| Formula | System | Method | Remark | Result |
|---|---|---|---|---|
| one Ne atom on free-standing monolayer 1H-WS2 with a vacancy of one W and three of its S neighbours (cut from the upper face) | at the transition state for passing through | HSE06-D3(BJ) on r²SCAN+rVV10 geometries | the defect has reconstructed, with an atom moved to another site | calculated Γ–Γ electronic gap with 77 membrane atoms per supercell 0.99 eV |
| one S atom on free-standing pristine monolayer 1H-WSe2 | at the transition state for passing through | r²SCAN+rVV10 | bonds of the sheet break open; the guest pulls one of the sheet's atoms from its place | calculated Γ–Γ electronic gap with 81 membrane atoms per supercell 0.99 eV |